First-principles data

compound, space group, method, theoretical VBM–CBM gap [eV]
C11H11BrN2O2, P21, r2SCAN+rVV10, 4.18
SrYFe2O6, Pmn21, r2SCAN+U, 0.00
LiBiSe2, R-3m, hybrid DFT (HSE06), 1.57
RbUOS2, P21/m, hybrid DFT (HSE06), 3.01